{"compound": "SiH4* → SiH3* + H* on Mo(111)", "method": "harmonic transition-state theory on RPBE//rev-vdW-DF2", "remark": "it probably has a faster way to split; no saddle was found on the path", "log10 of the reverse rate coefficient in s⁻¹ per surface site at 300 °C, for unit coverages of the reacting species": -0.6, "log10 of the reaction probability per gas-surface collision at 300 °C": 0.0}
{"compound": "reaction N(CH3)2* + N2H4* → HN(CH3)2* + NH2NH* on Mo/N-terminated β-Mo2N(001)", "method": "harmonic transition-state theory on rev-vdW-DF2", "remark": "this method missed its lab check on barriers", "log10 of the reverse rate coefficient in s⁻¹ per surface site at 300 °C, for unit coverages of the reacting species": 8.0}
{"compound": "cleavage of oxygen from surface-bound MoO2I, with MoOI and O both staying adsorbed, on tetragonal MoSi2(112) terminated by silicon", "method": "harmonic transition-state theory on optB88-vdW//rev-vdW-DF2", "remark": "the same calculation in rev-vdW-DF2 missed its lab check on barriers; only an estimate, as no saddle converged", "log10 of the reverse rate coefficient in s⁻¹ per surface site at 300 °C, for unit coverages of the reacting species": 6.5}
{"compound": "H loss from cyclo[C(CH3)(NCH3)N(CH3)SiH]* to the surface, giving cyclo[C(CH3)(NCH3)N(CH3)Si]* + H*, on Ir(111)", "method": "harmonic transition-state theory on rev-vdW-DF2", "remark": "this method missed its lab check on barriers", "log10 of the reverse rate coefficient in s⁻¹ per surface site at 300 °C, for unit coverages of the reacting species": 3.3}
{"compound": "the reaction SiH4* + Cl* → SiH3* + HCl* on Ni/Si-terminated NiSi(010) (axes b < a < c)", "method": "harmonic transition-state theory on rev-vdW-DF2", "remark": "this method missed its lab check on barriers; a pose with a barely broken bond is lower", "log10 of the reverse rate coefficient in s⁻¹ per surface site at 300 °C, for unit coverages of the reacting species": 10.6}
{"compound": "reaction Ru(chd)(CO)3* → Ru(CO)3* + chd* on Ru(10-11)", "system": "chd: 1,3-cyclohexadiene", "method": "harmonic transition-state theory on RPBE//rev-vdW-DF2", "remark": "a ligand is bound by another atom than usual; the saddle has no imaginary mode on a rigid slab; the barrier may be too low, as DFT didn't follow the whole path; an earlier saddle may be higher", "log10 of the reverse rate coefficient in s⁻¹ per surface site at 300 °C, for unit coverages of the reacting species": 9.0}
{"compound": "H2(ads) → 2 H(ads) on Rh(111)", "method": "harmonic transition-state theory on optB88-vdW//rev-vdW-DF2", "remark": "the same calculation in rev-vdW-DF2 missed its lab check on barriers; it probably has a faster way to split", "log10 of the reverse rate coefficient in s⁻¹ per surface site at 300 °C, for unit coverages of the reacting species": 9.3, "log10 of the reaction probability per gas-surface collision at 300 °C": 0.0}
{"compound": "the reaction CCNC* → C2* + CN* on Al/Co-terminated CoAl(110)", "method": "harmonic transition-state theory on optB88-vdW//rev-vdW-DF2", "remark": "the same calculation in rev-vdW-DF2 missed its lab check on barriers; the program warned about an electronic state", "log10 of the reverse rate coefficient in s⁻¹ per surface site at 300 °C, for unit coverages of the reacting species": 0.8}
{"compound": "reaction Al(N(CH3)2)2* + TiCpCl3* → Al(N(CH3)2)2Cl* + TiCpCl2* on Al-terminated γ-TiAl(110)", "method": "harmonic transition-state theory on optB88-vdW//rev-vdW-DF2", "remark": "the same calculation in rev-vdW-DF2 missed its lab check on barriers; close to its periodic image, so may depend on the cell's size", "log10 of the reverse rate coefficient in s⁻¹ per surface site at 300 °C, for unit coverages of the reacting species": 5.3}
{"compound": "the reaction SiCl* → Cl* + Si* on Si-terminated C54-TiSi2(111)", "method": "harmonic transition-state theory on rev-vdW-DF2", "remark": "this method missed its lab check on barriers; the surface itself rearranges", "log10 of the reverse rate coefficient in s⁻¹ per surface site at 300 °C, for unit coverages of the reacting species": 9.5}
{"compound": "Ta(CH3CH(CH2)CH3)Cl4* → TaCl4* + CH3CH(CH2)CH3* on the Al-terminated Al3Ta(110) surface", "method": "harmonic transition-state theory on rev-vdW-DF2", "remark": "this method missed its lab check on barriers; the program warned about an electronic state", "log10 of the reverse rate coefficient in s⁻¹ per surface site at 300 °C, for unit coverages of the reacting species": -1.2}